Au3AsS3 (R3c); r2SCAN+rVV10; bulk modulus B: 40 GPa